## SiSSe, isolated sheet, double layer, interlayer rotation 180°, Se–Se eclipsed across the interface
PBE+D3(BJ) results
remark: doubtful
electron affinity: 5.46 eV

## ScSbTe₃, isolated sheet
r2SCAN+rVV10 results
remark: doubtful
electron affinity: 3.48 eV

## GaSe, isolated sheet
PBE+D3(BJ) results
electron affinity: 3.79 eV

## InS, isolated sheet
LDA results
electron affinity: 4.86 eV